First-principles data

Q: What does BEEF-vdW on rev-vdW-DF2 geometries give for an ordered monolayer of the carboxylic acid C9H18O2 (R-COOH → RCOO* + H*, R = octyl, H* on a surface anion) on clean AlN(10-10) (2.59 molecules per nm², 2 per cell) (remark: this kind of calculation missed its lab check; such changes were mostly too negative)?
A: The work function change upon coating (vacuum level shift, no band bending) is -1.43 eV.

Q: What does rev-vdW-DF2 give for an ordered monolayer of the thiol C11H24OS (R-SH → RS* + H*, R = 11-hydroxyundecyl, H* on a surface anion) on bare rutile TiO2(110) (2.61 molecules per nm², 1 per cell) (remark: this kind of calculation missed its lab check; sensitive to the slab's thickness; such changes were mostly too negative)?
A: The work function change upon coating (vacuum level shift, no band bending) is -1.36 eV.

Q: What does r2SCAN+rVV10 on rev-vdW-DF2 geometries give for an ordered monolayer of the carboxylic acid C7HF5O2 (R-COOH → RCOO* + ½ H2, R = pentafluorophenyl) on bare Al(111) (2.9 molecules per nm², 1 per cell) (remark: this kind of calculation missed its lab check; such changes were mostly too negative; a thicker slab binds a little more weakly)?
A: The work function shift ΔΦ on coating is -0.16 eV.